Within r2SCAN, one B atom captured by the Al monovacancy in cubic platinum dialuminide [Fm-3m] (B next to 3 Pt and 3 Al) (remark: not checked against measurements; the lowest interstitial has a host atom off its site, which may take a high barrier to reach; in the undisturbed crystal it would dissolve less, bind to vacancies much more strongly and perhaps move faster) is found to have an interstitial B–vacancy binding energy without zero-point correction (positive = attractive) of 1.06 eV and an E_bind(B_i–vacancy) incl. ZPE (attraction positive) of 1.07 eV.
One B atom captured by the Si monovacancy in cubic cobalt disilicide [Fm-3m] (B next to 4 Co and 3 Si) was studied in PBEsol on rescaled r2SCAN geometries (remark: not checked against measurements; the lowest interstitial has a host atom off its site, which may take a high barrier to reach; in the undisturbed crystal it would dissolve less, bind to vacancies much more strongly and perhaps move faster), where its interstitial B–vacancy binding energy without zero-point correction (positive = attractive) equals 1.35 eV and its B–vacancy binding energy (relative to interstitial B, positive for attraction, with r2SCAN ZPE correction) equals 1.35 eV.